DFT results

## Nb2BN in Cmcm
linear response in r2SCAN results
electron-phonon coupling λ: 0.58

## Hf3CSb in Cmcm
linear response in PBEsol results
electron-phonon coupling λ: 0.34

## dititanium carbide (Ti₂C) in R3̄m, no. 166, spin-orbit: if heavy
linear response in r2SCAN results
electron-phonon coupling λ: 0.40

## TiVN in P4/nmm
linear response in PBEsol results
electron-phonon coupling λ: 0.29

## MgTi4N5 in Immm
linear response in r2SCAN results
electron-phonon coupling λ: 0.69

## LiCa₃Ni in P2₁/m, no. 11
linear response in r2SCAN results
electron-phonon coupling λ: 0.18

## La₅N₄H in C2/m, no. 12
linear response in r2SCAN results
electron-phonon coupling λ: 0.461

## KNa₂ in P6₃/mmc, no. 194
linear response in r2SCAN results
electron-phonon coupling λ: 0.18

## Sc₄TiN₅ in I4/m, no. 87, spin-orbit: if heavy
linear response in r2SCAN results
electron-phonon coupling λ: 0.34

## hafnium disilicide (HfSi₂) in P6₂22, no. 180
linear response in r2SCAN results
electron-phonon coupling λ: 0.44

## Y₆As₅S in C2/m, no. 12
linear response in r2SCAN results
electron-phonon coupling λ: 0.15

## ScTi₄N₅ in Immm, no. 71
linear response in PBEsol results
electron-phonon coupling λ: 0.59